DFT results

A Zn atom (bonded to 4 O; 3.99 Å from the defect) at interstitial H (charge +1; as a hydroxyl; nearest metals Ga at 2.6 Å, In at 2.7 Å, In at 2.8 Å, In at 2.9 Å and Zn at 3.3 Å) in amorphous indium gallium zinc oxide with an atomic ratio of In:Ga:Zn = 5:1:6 was studied in LAK on r2SCAN geometries (remark: such values missed their lab check; a learned potential made the glass), where its ⁶⁷Zn quadrupolar coupling constant C_Q equals 28.2 MHz.

the reaction CH3CH2OH* → CH3CH2O* + H* on Ru(0001) precovered with 0.6 cymene per nm² (1.59 nm² cell, cymene: p-cymene) was studied in harmonic transition-state theory on r2SCAN+rVV10//rev-vdW-DF2 (remark: the same calculation in rev-vdW-DF2 missed its lab check on clean surfaces' barriers), where its 200 °C forward rate constant, log10(k/s⁻¹) equals 9.3, its 300 °C forward rate constant, log10(k/s⁻¹) equals 10.0, its 400 °C forward rate constant, log10(k/s⁻¹) equals 10.4 and its log10 of the reverse rate coefficient in s⁻¹ per surface site at 300 °C, for unit coverages of the reacting species equals 2.5.

Within r²SCAN, a defect pair of F in an interstitial position and Mg incorporated on the Si sublattice in 4H-SiC [P63mc, No. 186] (hexagonal Si site, spin moment 1 μB in charge state -2 and 0 μB in charge state -3) (remark: one charge is never the lowest (negative U); the pair isn't bound at some charges; such values missed their lab check) is found to have a lattice relaxation energy in charge state -2, starting from the relaxed structure of charge state -3 of 0.43 eV, a mean number of phonons emitted (Huang–Rhys factor) on relaxing in charge state -2 from the charge -3 geometry of 8.0, an effective mode energy in charge state -2, one-dimensional -2/-3 configuration coordinate of 47 meV, a lattice relaxation energy in charge state -3, starting from the relaxed structure of charge state -2 of 0.67 eV, a mean number of phonons emitted (Huang–Rhys factor) on relaxing in charge state -3 from the charge -2 geometry of 11 and an effective mode energy in charge state -3, one-dimensional -2/-3 configuration coordinate of 58 meV.

Within PBE0-D3(BJ) on r2SCAN+rVV10 geometries, the reaction Zn-O + HBr → Zn-Br + H-O of one molecule with one Zn-O bond in amorphous InGaZnO4 (at one 2.05 Å bond picked for a low transition state, with the attacked Zn bonded to 4 O, and the leaving O to 2 Ga and 2 Zn at angles of 99°, 113° and 126° to the bond) (remark: a learned potential made the glass; the molecule falls apart with no barrier) is found to have a calculated Γ-point band gap of the product supercell of 3.10 eV.

Within r²SCAN, an O atom (bonded to 2 In and 1 Ga; 3.58 Å from the defect) at an O vacancy (charge +2; the missing O was bonded to 2 In and 1 Ga; nearest metals In at 2.1 Å, In at 2.7 Å, Ga at 3.0 Å, Ga at 3.0 Å and Ga at 3.2 Å) in a-InGaO (In:Ga = 1:1) (remark: such values missed their lab check; a learned potential made the glass; includes a lasting rearrangement of the glass) is found to have an oxygen-17 quadrupolar coupling C_Q of 5.80 MHz and a quadrupole asymmetry parameter η of 0.46.

Randomly placed Mo atoms on W sites in WC [P-6m2] (11.8 per 100 lattice sites, or 24% of the W sites) was studied in GGA-PBEsol, where its N(EF) equals 0.17 states/(eV atom).

the product complex of the gas-phase ligand exchange Cu(dmap)2 + Al(CH3)3 → Cu(dmap)(CH3) + Al(dmap)(CH3)2 (doublet; dmap: 1-dimethylamino-2-propoxide) was studied in PW6B95-D3(BJ)//ωB97X-D3(BJ) (remark: not checked against measurements), where its relative enthalpy at 298 K (vs. separated reactants) equals -234.6 kJ/mol.

A defect pair of a missing N atom and C incorporated on the N sublattice in h-BN [P63/mmc, No. 194] (at the measured lattice, charge +1, spin 1/2, about Cs symmetry, nucleus: C with 3 B at 1.51 to 1.54 Å, part of the defect and with the most spin) was studied in HSE06, where its ¹³C Fermi contact term a equals 33.1 MHz, its dipolar part of the ¹³C hyperfine interaction, (A∥ − A_iso)/2 equals 53.6 MHz, its integrated spin magnetization in the atom's Voronoi volume equals 0.597 electrons, its net s-electron spin within the atom's projector augmented-wave sphere equals 0.015 electrons and its site-projected net spin of p character (PAW sphere) equals 0.298 electrons.

Within r²SCAN, In at an Ta site in a-Ta50C25N25 (unweighted average over sites) (remark: a learned potential made the glass) is found to have an In Bader charge of 0.67 e, a Bader atomic volume of In of 16.0 Å^3, a local magnetic moment of In of 0 μB and a nearest-neighbour distance from In of 2.24 Å.

Within r2SCAN+rVV10 on rev-vdW-DF2 geometries, an ordered monolayer of the thiol C11H24OS (R-SH → RS* + ½ H2, R = 11-hydroxyundecyl) on pristine Ni(111) (coverage 3.85 molecules nm⁻², 1 per surface cell) (remark: not checked against measurements) is found to have an average reaction energy per adsorbate (uncoated surface and gas as reference, negative = favourable) of -2.82 eV and a work function of the unfunctionalized surface of 5.00 eV.

interstitial H near the Al2O3/Ge(001) interface (0.5 Å into the amorphous Al2O3 from interface 2, the lower (001) face of Ge against Al2O3, bonded to 1 O at charge +1, bonded to 1 O at charge -1) was studied in HSE06 (remark: one site in one model; one charge is only metastable; the H stays a proton, with its electrons on the stack's own atoms; not converged with the cell's size; this method missed its lab check), where its trap energy ET − EV for the 0/-1 transition, referenced to the Ge valence band equals -0.57 eV, its energy from the 0/-1 defect level up to the conduction band minimum of germanium equals 1.23 eV, its ε(0/-1) − E_VBM, a-Al2O3 equals 1.69 eV and its depth of the (0/-1) defect level below the conduction band edge of amorphous Al2O3 equals 3.75 eV.

Within r2SCAN on HSE06 geometries, a defect pair of F in an interstitial position and N incorporated on the O sublattice in m-ZrO2 (charge -1, spin 1/2, on the O site with 3 Zr at a mean 2.09 Å, about C1 symmetry, nucleus: Zr with 6 O at 2.07 to 2.35 Å, 1 N at 2.13 Å and 1 F at 2.54 Å, 2.13 Å from the atom with the most spin) (remark: this charge is never the stable one; the isotropic part lacks core polarization; in a test radical the isotropic part was over 25% off the all-electron value) is found to have a ⁹¹Zr dipolar hyperfine term T (A∥ = a_iso + 2T) of -1.96 MHz.